DFT results

[r2SCAN+D3(BJ)-ATM] AuGaSSe in P6₃mc: formation enthalpy = -0.14 eV/atom
[PET-OMAD-S (machine-learned potential)] K₂LaRuO₆ in Fm-3m: mean atomic volume = 15.4 Å³ per atom
[HSE06] Mn₂OsAl₃ in P4/mmm: net magnetization = 1.29 μB per atom
[r2SCAN] SrWS₄ in I4₁/a: formation enthalpy = -1.18 eV/atom
[r2SCAN] CsK3Au2BiSb in Pm: formation enthalpy = -0.56 eV/atom
[r2SCAN+rVV10] Ti₂ZnN in P6₃/mmc, -1% biaxial strain in the (0001) plane: mean atomic volume = 12.7 Å³ per atom
[LDA] NaCeOsH₆ in F-43m, at 8 GPa (remark: without LO-TO splitting): highest optical phonon frequency at Γ = 1907 cm^-1
[r2SCAN] In₂N in P6₃mc: mean atomic volume = 17.3 Å³ per atom